Calculated properties

Task: estimate the r2SCAN on HSE06 geometries result for a Si–vacancy defect pair (Si_La–V_O) in A-La₂O₃ (charge 0, spin 1/2, on the O site with 4 La at a mean 2.39 Å, about Cs symmetry, nucleus: La with 7 O at 2.33 to 2.77 Å, 3.85 Å from the atom with the most spin, mean of 2 alike) (remark: hardly checked against measurements for such a metal; this charge is never the stable one; the orbital term is left out, and may be large; the isotropic part lacks core polarization).
Answer: isotropic hyperfine constant a_iso of ¹³⁹La 15.5 MHz and ¹³⁹La dipolar hyperfine term A_dip (A∥ = A_iso + 2A_dip) -0.36 MHz

Task: estimate the PBEsol on HSE06 geometries result for a La–Si defect pair (La_Hf–Si_Hf) in hafnon (HfSiO₄) (charge -2, spin 1/2, about C1 symmetry, nucleus: La with 8 O at 2.29 to 2.46 Å, part of the defect, 3.29 Å from the atom with the most spin) (remark: the isotropic part lacks core polarization).
Answer: isotropic hyperfine constant a_iso of ¹³⁹La 8.40 MHz and ¹³⁹La dipolar hyperfine term A_dip (A∥ = A_iso + 2A_dip) 0.99 MHz